DFT results

formula, symmetry, system, theory, remark, ΔE_sub [eV]
rhombohedral Pt2CuIn4, "R-3m, rhombohedral", "Pd dopant on a Pt site, substituted fraction x = 1/8", r²SCAN, -, 0.38
trigonal In3N2As, "P3m1, trigonal", "P dopant on an As site (site 2 of 2), substituted fraction x = 1/6", r2SCAN+D3(BJ)-ATM, doubtful: it includes the strain energy of another functional's geometry, -0.27
monoclinic Pd2NiAg3Sn2, "Pm, monoclinic", "Au dopant on a Pd site (site 2 of 2), substituted fraction x = 1/8", HSE, -, 0.71
orthorhombic NbMoSn2S8, "Pmm2, orthorhombic", "Ti dopant on a Sn site (site 2 of 2), substituted fraction x = 1/4", optB88-vdW, doubtful: it includes the strain energy of another functional's geometry, -3.48
rhombohedral Ti6NbMoC4, "R3m, rhombohedral", "Pb dopant on a Ti site (site 1 of 2), substituted fraction x = 1/12", r²SCAN, -, 3.50
alpha-Ta2C, "P-3m1, trigonal", "Zn dopant on a Ta site, substituted fraction x = 1/18", r2SCAN+SOC, -, 3.13
orthorhombic MgB4, "Pnma, orthorhombic", "N dopant on a B site (4-fold site), substituted fraction x = 1/32", HSE, doubtful: it includes the strain energy of another functional's geometry, 1.36
tetragonal Mg2YGe2, "I4/mmm, tetragonal", "La dopant on an Y site, substituted fraction x = 1/5", GAM, -, -0.56
trigonal PuNiGa, "P31m, trigonal", "Ta dopant on a Pu site, substituted fraction x = 1/9", MACE-MPA-0 (machine-learned potential), not the ground state, 0.83
monoclinic YCo3O6, "C2/m, monoclinic", "Cd dopant on a Co site (site 1 of 2), substituted fraction x = 1/9", optB88-vdW, doubtful: it includes the strain energy of another functional's geometry, 2.30
monoclinic Sn3O4, "P2_1/c, monoclinic", "Lu dopant on a Sn site (3-fold site), substituted fraction x = 1/12", r2SCAN+D3(BJ), -, -2.51
trigonal GeBiTe3, "P-31m, trigonal", "Pb dopant on a Bi site, substituted fraction x = 1/6", vdW-DF-cx, doubtful, 0.02